Calculations on K4NiPdS4 (C2/m, no. 12) with DFT (PBEsol) (remark: doubtful: two programs disagree under PBEsol) yield a me* of 0.77 mₑ.
With MS-PBEl, we obtain for Y2ScIrGa3Sn2 (Amm2) an average DOS within approximately ±0.2 eV of the Fermi level of 0.316 states/eV per atom.
With rev-vdW-DF2, we obtain for Te2Se (R3m, no. 160) (biaxially strained by +1.2% in the (0001) plane) a computed energy band gap of 0.3 eV.
With PET-OMAD-S (machine-learned potential), we obtain for Cd2Zn4Se3S3 (P1, no. 1) a lowest zone-centre optic mode frequency (negative when imaginary) of 47.10 cm-1.
With DFT (PBEsol), we obtain for CoPd (P4/mmm) a mass density of 10.84 g/cc, a mean nearest-neighbor separation of 2.612 Å, a unit-cell parameter a of 2.625 Å, a c of 3.676 Å and a mean Co-site bond distance (CN = 12) of 2.616 Å.
With rev-vdW-DF2, we obtain for NbV2S2Se4 (P3m1, no. 156) (ferromagnetic (11-20) sheets with alternating magnetization) a mean nearest-neighbor separation of 2.481 Å.
Calculations on CaF2-type NiSi2 (biaxially strained by -1.5% in the (001) plane) with SevenNet-l3i5 (machine-learned potential) yield a ΔE vs. the undeformed cell of 1.070 meV per atom and an average in-plane stress (tensile positive) of -0.828 GPa.
Calculations on AlW4Mo5 (P4/mmm, no. 123) with DFT (PBEsol) (remark: doubtful) yield an average DOS within approximately ±0.2 eV of the Fermi level of 0.680 states/eV per atom.